First-principles data

rMGGAC predicts that K2MgCdSb2 (space group P-4m2) has an electron effective mass of 0.22 electron masses.
optB88-vdW gives Bi2Te3-type In2Te3 (space group R-3m) (+4.5% uniaxial strain along [11-20]) (remark: doubtful: the result may owe much to the strain of another method's geometry) a density of states within about 0.2 eV of the Fermi level of 0.311 states/eV per atom.
r²SCAN predicts that ordered In0.6Al0.4P (space group I-4m2) has a lattice constant a of 4.047 Å, a lattice constant c of 28.67 Å, a density of 3.913 g/cm³ and a mean distance to the nearest neighbour of 2.464 Å.
MS2 gives Nb2IrZn (space group P4/mmm) a volume of 15.7 Å³ per atom.
TPSS predicts that Nb2N (space group R-3m) has a volume of 13.8 Å³ per atom.
PBEsol predicts that SnV2O6 (space group C2/c) has a bulk modulus of 104 GPa.
HSE12s gives Pt5Si (space group P-1) a volume of 14.9 Å³ per atom.
PBEsol predicts that Cs2KIrO6 (space group Fm-3m) (remark: doubtful) has a hole mass (harmonic mean over directions) of 4.996 m_e.